hybrid DFT (HSE06) predicts that the (110) surface of Co3Ga2Al (P4/mmm) (4.0 Å film) (remark: doubtful: it includes the strain energy of another functional's geometry) has a surface energy of 0.9 J/m^2.

HSE12 gives a (1 1 0) slab of tetragonal Mg4Pd5Cu (P4/mmm, tetragonal) (8.9 Å slab) (remark: doubtful: it includes the strain energy of another functional's geometry) a surface energy of 1.2 J/m^2.

r2SCAN+rVV10 predicts that the (010) surface of Ti6MoCo5 (Cmmm) (12.5 Å film) has a surface energy of 2.4 J/m^2.

hybrid DFT (HSE06) predicts that the (11-20) surface of Ti2RhC (R-3m) (7.4 Å film) (remark: doubtful: it includes the strain energy of another functional's geometry) has a surface energy of 2.5 J/m^2.

DFT (r2SCAN) gives a (1 0 0) slab of tetragonal TaW4 (I4/m, tetragonal) (14.2 Å slab) a surface energy of 3.9 J/m^2.

hybrid DFT (HSE06) gives a (0 1 0) slab of monoclinic YHOS (P2_1/m, monoclinic) (7.7 Å slab) a surface energy of 0.7 J/m^2.

r2SCAN+SOC predicts that the (101) surface of Sc2Cu2In (P4/mbm) (12.3 Å film) (remark: doubtful: it includes the strain energy of another functional's geometry) has a surface energy of 1.5 J/m^2.

HSE12 predicts that the (11-20) surface of Ga3N2P (P3m1) (8.5 Å film) (remark: doubtful: it includes the strain energy of another functional's geometry) has a surface energy of 0.6 J/m^2.